{"formula": "HgCuTi₂", "sg": "P4/mmm", "xc": "MACE-MPA-0 (machine-learned potential)", "highest zone-center phonon frequency of the computed cell [cm-1]": 260.1, "energy relative to the composition-weighted average of TiHg and TiCu in their P4/mmm forms [meV atom⁻¹]": 20.39}
{"formula": "Fr₂AsOCl₅", "sg": "I4mm", "xc": "r2SCAN meta-GGA", "highest zone-center phonon frequency of the computed cell [cm-1]": 872.3}
{"formula": "ordered Sn₀.₅Ge₀.₅Te₀.₇₅Se₁.₂₅", "sg": "P1", "xc": "DFT (PBEsol)", "highest zone-center phonon frequency of the computed cell [cm-1]": 286.2, "energy relative to the composition-weighted average of SnGeSe₄ and SnGeTe₄ in their P4̄2c forms [meV atom⁻¹]": 5.488}
{"formula": "beta-diniobium carbide", "xc": "MACE-MPA-0 (machine-learned potential)", "highest zone-center phonon frequency of the computed cell [cm-1]": 566.3}
{"formula": "ordered Mg₀.₅Zn₁.₅Cu", "sg": "Cmmm", "xc": "SevenNet-l3i5 (machine-learned potential)", "highest zone-center phonon frequency of the computed cell [cm-1]": 285.6}
{"formula": "Al₂Sc₂InYN₆", "sg": "Cm", "xc": "HSE06 hybrid DFT", "highest zone-center phonon frequency of the computed cell [cm-1]": 702.1, "energy relative to the composition-weighted average of YScAlN₃ and InScAlN₃ in their C2/m forms [meV atom⁻¹]": -1.006}
{"formula": "wurtzite cadmium selenide", "sg": "P6₃mc", "xc": "DFT (PBEsol)", "highest zone-center phonon frequency of the computed cell [cm-1]": 183.9}
{"formula": "Sn₂Sb₂Te₂Se₃", "sg": "Cm", "xc": "DFT (PBEsol)", "remark": "doubtful: differences from other cells or methods may come from unequal k-meshes, smearings or other settings", "highest zone-center phonon frequency of the computed cell [cm-1]": 152.9}
{"formula": "MgIn3", "sg": "Fmmm", "xc": "MACE-MPA-0 (machine-learned potential)", "remark": "doubtful", "highest zone-center phonon frequency of the computed cell [cm-1]": 164.3}
{"formula": "ordered Ag₂Si₀.₅Ge₀.₅Se₀.₅S₂.₅", "sg": "Cm", "xc": "r2SCAN meta-GGA", "highest zone-center phonon frequency of the computed cell [cm-1]": 560.9, "energy relative to the composition-weighted average of Ag₄SiGeSe₆ and Ag₄SiGeS₆ in their Cm forms [meV atom⁻¹]": -6.693}
{"formula": "KRbPo", "sg": "I4̄m2", "xc": "r2SCAN meta-GGA", "highest zone-center phonon frequency of the computed cell [cm-1]": 109.3, "energy relative to the composition-weighted average of K₂Po and Rb₂Po in their Fm3̄m forms [meV atom⁻¹]": 7.256}
{"formula": "ordered In₀.₂Sc₀.₄Al₀.₄N", "sg": "Imm2", "xc": "HSE06 hybrid DFT", "highest zone-center phonon frequency of the computed cell [cm-1]": 728.1}
{"formula": "CoAg₂Br₄", "sg": "I4̄2m", "xc": "HSE06 hybrid DFT", "highest zone-center phonon frequency of the computed cell [cm-1]": 232.6, "maximum site-projected spin moment [μB]": 2.664}
{"formula": "CoPO₄ (cobalt(III) phosphate)", "sg": "C2/m", "xc": "PET-OMAD-S+D3(BJ) (machine-learned potential)", "highest zone-center phonon frequency of the computed cell [cm-1]": 790.3}
{"formula": "ordered Zn₀.₅Hg₀.₅Se₀.₅Te₀.₅", "sg": "Cm", "xc": "SevenNet-l3i5 (machine-learned potential)", "highest zone-center phonon frequency of the computed cell [cm-1]": 183.8}
{"formula": "AlNaP₂S₆", "sg": "C2", "xc": "HSE06+D3", "highest zone-center phonon frequency of the computed cell [cm-1]": 588.2}
{"formula": "Zn₂HgSeTe₂", "sg": "P2", "xc": "PET-OMat-S (machine-learned potential)", "highest zone-center phonon frequency of the computed cell [cm-1]": 188.9}
{"formula": "ordered Mg₀.₅Zn₀.₅S₀.₅Se₀.₅", "sg": "Cc", "xc": "r2SCAN meta-GGA", "highest zone-center phonon frequency of the computed cell [cm-1]": 345.4, "energy relative to the composition-weighted average of Mg₂SSe and Zn₂SSe in their I4̄2d forms [meV atom⁻¹]": 10.84}
{"formula": "MgHfIrAl", "sg": "F-43m", "xc": "r2SCAN meta-GGA", "highest zone-center phonon frequency of the computed cell [cm-1]": 369.0}
{"formula": "Au₂MgS₄", "sg": "I4₁/a", "xc": "PET-OMat-S (machine-learned potential)", "highest zone-center phonon frequency of the computed cell [cm-1]": 357.4}
{"formula": "thortveitite-type lutetium pyrosilicate", "xc": "r²SCAN+D3(BJ)-ATM", "highest zone-center phonon frequency of the computed cell [cm-1]": 1112}
{"formula": "Cs5K3S2Se2", "sg": "Cm", "xc": "r2SCAN meta-GGA", "highest zone-center phonon frequency of the computed cell [cm-1]": 173.9, "energy relative to the composition-weighted average of Cs₄SSe and K₄SSe in their R3̄m forms [meV atom⁻¹]": 30.95}
{"formula": "FeSbO₄ (iron antimonate)", "sg": "Cmmm", "xc": "r2SCAN meta-GGA", "highest zone-center phonon frequency of the computed cell [cm-1]": 760.6, "maximum site-projected spin moment [μB]": 4.103}
{"formula": "Na₂KAs", "sg": "Pmmn", "xc": "HSE06 hybrid DFT", "highest zone-center phonon frequency of the computed cell [cm-1]": 218.9}